Simulation summary

BaSrCuSi2O7 in P2_1, #4 by r2SCAN+D4 => maximum local spin moment 0.702 μB, mixing enthalpy with respect to P-421m Ba2CuSi2O7 and P-421m Sr2CuSi2O7 -1.123 meV per atom
RbAmCO5 in P6_3/mmc, #194 by HSE06 => maximum local spin moment 3.460 μB
Ni7Zn3 in C2/m, #12 by HSE12s => maximum local spin moment 0.973 μB
MgCoO3 (10-11) surface in R-3, #148, 8.1-Å-thick slab by r2SCAN => maximum local spin moment 2.041 μB
InMnF3 (010) surface in Ama2, #40, 13.5-Å-thick slab by PBEsol (remark: not the ground state) => maximum local spin moment 4.180 μB
DyVO4 in I41/a by HSE06 => maximum local spin moment 4.915 μB [experiment: DyVO4 (phase not stated): ordered moment 9.1 μB (for Dy, 1.5 K, Mössbauer spectroscopy)]
La3IrO7 in Cmcm, #63 by HISS => maximum local spin moment 1.125 μB
HCoOCl (11-20) surface in P6_3mc, #186, 4.9-Å-thick slab by HSE06 => maximum local spin moment 2.606 μB
TaNbO5 in C2, #5, H atom occupying an O lattice site (H_O) (site 1 of 6), sublattice concentration 1/20 by r2SCAN+D3(BJ) (remark: doubtful: the result may have an error that comes from the set-up or the analysis) => maximum local spin moment 0.355 μB
SrMnTeO6 (11-20) surface in P312, #149, 7.6-Å-thick slab by HSE12 => maximum local spin moment 2.772 μB
Sc2Ag6As4O15N in Cm, #8 by LDA => maximum local spin moment 0.786 μB
Ga4Al2N5P in Cm, #8, neutral Ga-site vacancy (V_Ga) (site 3 of 4), 36-atom supercell by r2SCAN+D4 => maximum local spin moment 0.521 μB
La2NiTiO6 (11-20) surface in R-3, #148, 11.1-Å-thick slab by r2SCAN (remark: not the ground state) => maximum local spin moment 1.655 μB
CaCuO2 in P4/mmm, #123, Ir atom occupying a Cu lattice site (Ir_Cu), sublattice concentration 1/8 by r2SCAN (remark: doubtful: differences from other cells or methods may come from unequal k-meshes, smearings or other settings) => maximum local spin moment 0.834 μB
Li2NiO6I in R3, #146 by HISS => maximum local spin moment 1.303 μB
NaLiCuF6 (11-20) surface in P312, #149, 7.5-Å-thick slab by r2SCAN => maximum local spin moment 1.231 μB